Q: What does DFT-PBEsol give for Ag3 Cu3 Pt1 (#63) (+1% equibiaxial strain in (100), other strain components zero)?
A: The density of states within about 0.4 eV of the Fermi energy is 0.304 states/eV per atom, the E(ε) − E(0) is 2.669 meV per atom and the average in-plane stress (tensile positive) is 3.143 GPa.

Q: What does DFT-r2SCAN give for BaNbN2O8 (P-3m1)?
A: The density of states within about 0.4 eV of the Fermi energy is 0.200 states/eV per atom.

Q: What does DFT (LDA) give for Si (#63) (remark: doubtful)?
A: The density of states within about 0.4 eV of the Fermi energy is 0.379 states/eV per atom.

Task: estimate the DFT (LDA) result for Al4 C1 N3 Ti8 (#164) (under uniaxial strain of -3% in the [1-100] direction).
Answer: density of states within about 0.4 eV of the Fermi energy 0.438 states/eV per atom

Q: What does OFR2 give for Mo1 Nb1 Si1 (#62) (P = 10 GPa)?
A: The density of states within about 0.4 eV of the Fermi energy is 0.648 states/eV per atom.

Q: What does revTPSS give for S5 Sn6 (#12) (under uniaxial strain of +1.6% in the [001] direction)?
A: The density of states within about 0.4 eV of the Fermi energy is 0.283 states/eV per atom, the E(ε) − E(0) is 0.561 meV per atom and the uniaxial normal stress (compression negative) is 0.478 GPa.

Task: estimate the BLYP result for O4 Ti1 V1 (#26) (under biaxial strain of +1.5% in the (001) plane).
Answer: density of states within about 0.4 eV of the Fermi energy 0.210 states/eV per atom, near-E_F spin polarization 77.53 % and highest spin moment of any atom 0.987 μB

Q: What does DFT-HSE06 give for RhNiPt2Al4 (Imm2)?
A: The density of states within about 0.4 eV of the Fermi energy is 0.314 states/eV per atom.

Q: What does DFT (LDA) give for Ta2Sn3Se10 (P-3m1)?
A: The density of states within about 0.4 eV of the Fermi energy is 0.300 states/eV per atom.

Task: estimate the DFT-HSE06 result for La1 Mn1 N1 P1 (#129) (ferromagnetically ordered).
Answer: density of states within about 0.4 eV of the Fermi energy 0.113 states/eV per atom, near-E_F spin polarization -1.62 % and highest spin moment of any atom 2.267 μB

Task: estimate the MS-PBEl result for Mo3 S2 Te6 Zr1 (#156) (using the TiMo3S2Te6 cell parameters).
Answer: density of states within about 0.4 eV of the Fermi energy 0.374 states/eV per atom

Q: What does DFT-PBEsol give for Al4 Cd1 Ir4 Li3 Rh4 (#215) (remark: doubtful)?
A: The density of states within about 0.4 eV of the Fermi energy is 0.615 states/eV per atom.

Q: What does DFT-PBEsol give for Au1 Ni1 Pt1 Zn1 (#123) (ferromagnetically ordered)?
A: The density of states within about 0.4 eV of the Fermi energy is 0.923 states/eV per atom, the near-E_F spin polarization is -16.13 % and the highest spin moment of any atom is 0.245 μB.

Task: estimate the OFR2 result for Zr3NbGa2C2 (P-3m1) (P-3m1 order with 0% unlike pairs).
Answer: density of states within about 0.4 eV of the Fermi energy 0.392 states/eV per atom

Task: estimate the DFT-r2SCAN result for As5 Bi2 Ga6 In1 (#44) (under biaxial strain of +2.25% in the (001) plane).
Answer: density of states within about 0.4 eV of the Fermi energy 0.057 states/eV per atom, E(ε) − E(0) 7.106 meV per atom and average in-plane stress (tensile positive) 1.967 GPa

Q: What does rVV10 give for S2 Se2 Ti1 W1 (#164) (+1% equibiaxial strain in (0001), other strain components zero)?
A: The density of states within about 0.4 eV of the Fermi energy is 0.319 states/eV per atom, the E(ε) − E(0) is 2.652 meV per atom and the average in-plane stress (tensile positive) is 2.012 GPa.

Q: What does DFT-PBEsol give for Pt2CoNi9 (P4/mmm)?
A: The density of states within about 0.4 eV of the Fermi energy is 1.448 states/eV per atom, the near-E_F spin polarization is -56.64 % and the highest spin moment of any atom is 1.791 μB.

Q: What does TM give for Al1 Ga1 In2 Pt12 (#139)?
A: The density of states within about 0.4 eV of the Fermi energy is 0.622 states/eV per atom.

Q: What does MS-B86bl give for Ti3TaSe8 (P-3m1)?
A: The density of states within about 0.4 eV of the Fermi energy is 0.366 states/eV per atom.

Q: What does DFT-HSE06 give for Al4 Mo1 Pt2 (#166)?
A: The density of states within about 0.4 eV of the Fermi energy is 0.497 states/eV per atom.

Task: estimate the HISS result for Pd3 Se7 Ta1 Te1 (#6) (using the Pt3TaTeSe7 cell parameters).
Answer: density of states within about 0.4 eV of the Fermi energy 0.321 states/eV per atom

Q: What does GAM give for C1 Zr2 (#62)?
A: The density of states within about 0.4 eV of the Fermi energy is 0.638 states/eV per atom.

Task: estimate the TM result for Hf3 Nb1 Se7 Te1 (#156).
Answer: density of states within about 0.4 eV of the Fermi energy 0.269 states/eV per atom

Q: What does vdW-DF3-opt1 give for Ru1 Si3 Zr2 (#194)?
A: The density of states within about 0.4 eV of the Fermi energy is 0.569 states/eV per atom.

Task: estimate the AM05 result for Ag1 Bi1 Na2 S4 (#3).
Answer: density of states within about 0.4 eV of the Fermi energy 0.418 states/eV per atom

Task: estimate the DFT-r2SCAN result for MgHg2Hf3Ti3Ag3 (Cmm2) (+1% uniaxial strain along [010]).
Answer: density of states within about 0.4 eV of the Fermi energy 0.559 states/eV per atom, E(ε) − E(0) 0.314 meV per atom and uniaxial normal stress (compression negative) 0.693 GPa

Q: What does DFT-PBEsol give for CoPtNi3Al5 (I4mm) (-3% biaxial strain in the (001) plane)?
A: The density of states within about 0.4 eV of the Fermi energy is 0.465 states/eV per atom, the E(ε) − E(0) is 9.896 meV per atom and the average in-plane stress (tensile positive) is -4.276 GPa.

Q: What does mTASK give for CoNiSi (Pnma) (at 20 GPa)?
A: The density of states within about 0.4 eV of the Fermi energy is 0.656 states/eV per atom.

Task: estimate the MS-PBEl result for Bi1 Sc4 Se3 (#69).
Answer: density of states within about 0.4 eV of the Fermi energy 0.560 states/eV per atom

Q: What does r²SCAN+rVV10 give for Co3 V1 (#194)?
A: The density of states within about 0.4 eV of the Fermi energy is 0.803 states/eV per atom.

Task: estimate the DFT (LDA) result for Mo3VS8 (P-6m2) (at 1.5 GPa).
Answer: density of states within about 0.4 eV of the Fermi energy 0.228 states/eV per atom and highest spin moment of any atom 0.000 μB

Task: estimate the DFT-r2SCAN result for Cd5 Ga1 Mn2 (#55).
Answer: density of states within about 0.4 eV of the Fermi energy 0.450 states/eV per atom, near-E_F spin polarization -31.48 % and highest spin moment of any atom 4.124 μB